DFT results

NiAs-type aluminum arsenide (#194), Ge_Al, 1 in every 24 substituted / HSE06 hybrid DFT / energy of substitution: 1.34 eV
Ga3NP2 (I-4m2) / PBEsol+D3(BJ) / computed band gap: 0.25 eV
In2B2As3Sb (#8) / MACE-MPA-0 (machine-learned potential) (remark: doubtful: it relaxed to a cell whose proportions differ from the given one's by over 8%; without LO-TO splitting) / highest-frequency Γ mode without LO–TO splitting: 393 1/cm
ordered In0.25Ga0.75P0.5As0.5 (010) surface (#8), thickness t = 6.0 Å / DFT (PBEsol) / ionization potential: 5.15 eV
CuZn2AlTe4 (I-42m), In substituting for Al, 1 in 5 / HSE06 hybrid DFT / energy of substitution: 0.39 eV
MgZnBi, Sb_Bi in a sheet, 1 in every 8 substituted / DFT-LDA (remark: doubtful) / work function: 4.05 eV
TaIrNi4 (#216) / MS-PBEl / ΔEf: -0.30 eV atom⁻¹
Cu2AlBSe4 (#82), Ni_B, 1 in every 4 substituted / PBEsol+SOC (remark: doubtful: the moment doesn't fit the electron count, so bands are partly filled on this k-mesh) / total spin moment per cell: 1.591 μB / maximum local spin moment: 0.714 μB / maximum absolute local orbital moment: 0.103 μB
NaLuPo2 (11-20) surface (#166), thickness t = 4.4 Å / PBEsol+D3 / ionization potential: 4.99 eV
ordered PbS0.5Se0.5 (100) surface (#31), thickness t = 6.4 Å / r2SCAN meta-GGA / E_surf: 0.48 J/m²
TiMo2NbS8 (Imm2), neutral S vacancy (site 3 of 4), 24-atom cell / rVV10 / average DOS within approximately ±0.4 eV of the Fermi level: 0.406 states/eV per atom / spin polarisation in the vicinity of the Fermi level: 12.66 % / total spin moment per cell: 2.131 μB / maximum local spin moment: 0.381 μB
cubic tungsten trioxide / DFT (PBEsol) / computed largest spacing between adjacent energy levels near the Fermi level: 0.538 eV / computed HOMO-LUMO energy gap ΔEHL: 0.538 eV [lab value: WO3 (phase not stated): band gap 2.7 eV (indirect, approximate)]